First-principles data

CHGNet 0.3.0 (machine-learned potential) run on SrLu2S2H4 (space group I4/mmm), +1% axial strain in the [100] direction (remark: without LO-TO splitting) finished: highest Γ-point phonon frequency = 1131 1/cm
N12 run on NbAsP (space group C2/m), +2.4% shear strain between [001] and [010] finished: E_strain = 3.490 meV atom⁻¹, stress in shear = 2.887 GPa
HSE06 run on Mg2Nb2S7 (space group C2/m) finished: average distance from the S site to its first coordination shell = 2.490 Å
HSE06 run on MnGaO3 (space group P6_3/mmc), with the lattice vectors of NiGaO3 (remark: doubtful: the run may have ended in a false, metastable or unconverged electronic or spin state) finished: lowest zone-centre optic mode frequency (negative when imaginary) = -1991 1/cm
vdW-DF-cx run on VMg3Se4 (space group P-43m) finished: magnetic moment = 0.38 μB/atom
HSE06 run on YInSc2Al2N6 (space group Cm) finished: calculated bandgap energy = 2.19 eV
PET-OMAD-S (machine-learned potential) run on Hg3Zn5S5Se3 (space group P3m1), under biaxial strain of +2.4% in the (0001) plane (remark: without LO-TO splitting) finished: highest Γ-point phonon frequency = 317 1/cm
GGA-PBEsol run on CrGa (space group Cmcm) finished: near-Fermi-level density of states (DOS, window half-width ≈ 0.2 eV) = 0.947 states/eV per atom, average vF = 2.239 10⁵ m/s, spin polarization near the Fermi level = 41.47 %, maximum site-projected spin moment = 0.779 Bohr magnetons